Simulation summary

DFT-LDA predicts that the (100) surface of SrRhCoSi2 [I-4m2] (6.0 Å film) has a theoretical band gap of 0.00 eV.
DFT-LDA gives Cu$_2$Pt$_3$ [#12] a theoretical band gap of 0.00 eV.
DFT (PBEsol) gives the AlAsGaSb(100) surface [#25] (14.6-Å-thick slab) a theoretical band gap of 0.39 eV.
rev-vdW-DF2 gives Bi4SeS2Te3 [Pm] a theoretical band gap of 0.26 eV.
HSE06 hybrid DFT gives Ga$_2$NbO$_8$P [#81] a theoretical band gap of 6.49 eV.
HSE06 hybrid DFT predicts that MgSc3Pd2 [P4/mmm] has a theoretical band gap of 0.00 eV.
DFT (PBEsol) predicts that the (100) surface of Cs2RuO2Cl4 [I4/mmm] (7.2 Å film) has a theoretical band gap of 1.36 eV.
HSE06 hybrid DFT predicts that a film, in (001) orientation, of AuPtTi (with a thickness of about 8 Å, orientation given in the ordered crystal's own axes) has a theoretical band gap of 0.00 eV.
HSE06 hybrid DFT gives the wurtzite-derived beryllium silicon nitride(100) surface (5.0-Å-thick slab) a theoretical band gap of 4.26 eV.
HSE03 predicts that a sheet of V3CrSe8 [R-3m] (1 layer) has a theoretical band gap of 0.00 eV.
HSE12s gives the (11$\bar{2}$0) face of lithium chloride (LiCl) [#194] (10.6-Å-thick slab) a theoretical band gap of 7.47 eV. When bulk LiCl (NaCl structure, Fm-3m) is measured, the band gap is 9.4 eV.
HSEsol gives a (10-10) film of Pd2Ga2Al (about 11 Å thick (on the ordered crystal's own axes), with Zn for the outermost Ga) a theoretical band gap of 0.00 eV.
r2SCAN meta-GGA predicts that the (10-10) surface of Co2AuCuSn4 [P-3m1] (7.0 Å film) has a theoretical band gap of 0.00 eV.
mBEEF predicts that Ag$_5$CuNiZn [#47] has a theoretical band gap of 0.00 eV.
r2SCAN+rVV10 gives the (100) surface of Ni3Al2 [Fdd2] (4.2 Å film) a theoretical band gap of 0.00 eV.
HSE06 hybrid DFT predicts that the Ru$_{12}$W(001) surface [#204] (7.1-Å-thick slab) has a theoretical band gap of 0.00 eV.
DFT-LDA predicts that the FeO$_6$Sb$_2$(100) surface [#136] (7.0-Å-thick slab) has a theoretical band gap of 0.00 eV.
HISS+SOC gives the (100) surface of TaW3 [Immm] (9.5 Å film) a theoretical band gap of 0.00 eV.
DFT (PBEsol) gives a (11-20) film of NaAcTe2 (about 9 Å thick ({110} on the underlying cubic axes), with Bi for the outermost Ac) a theoretical band gap of 1.16 eV.
DFT (PBEsol) gives B$_6$La$_2$Y [#166] a theoretical band gap of 0.00 eV.
GW (G₀W₀@HSE06) gives C$_4$Cu$_4$N$_4$S$_2$SeTe [#8] a theoretical band gap of 3.38 eV.
r2SCAN+rVV10 predicts that the (010) surface of LaYNiCu [Amm2] (11.3 Å film) has a theoretical band gap of 0.00 eV.
HSE06 hybrid DFT predicts that Os$_3$RuSe$_4$Te$_4$ [#12] has a theoretical band gap of 0.47 eV.
TASK predicts that TiW [#67] has a theoretical band gap of 0.00 eV.
PBEsol+DMFT predicts that Al$_4$Fe$_3$ [#12] has a theoretical band gap of 0.00 eV.
HSE06 hybrid DFT predicts that a film, in (110) orientation, of Al$_5$RhRu$_4$ (~9 Å thick ({310} of the parent cubic lattice), outermost Al replaced by In) has a theoretical band gap of 0.00 eV.
r2SCAN meta-GGA predicts that the AcN$_4$VZn$_2$(100) surface [#121] (5.3-Å-thick slab) has a theoretical band gap of 0.75 eV.
HSE06 hybrid DFT gives AuHfNb [#129] a theoretical band gap of 0.00 eV.
HSE06+D3 predicts that Bi$_6$S$_4$Se$_2$Te$_3$ [#8] has a theoretical band gap of 1.73 eV.
HSE06 hybrid DFT predicts that the BiIn$_4$(001) surface [#12] (11.0-Å-thick slab) has a theoretical band gap of 0.00 eV.
r2SCAN+rVV10 predicts that the (100) surface of VCr7 [I4/mmm] (8.0 Å film) has a theoretical band gap of 0.00 eV.
HSE06 hybrid DFT predicts that Al$_2$GaLa$_2$Si$_3$ [#6] has a theoretical band gap of 0.00 eV.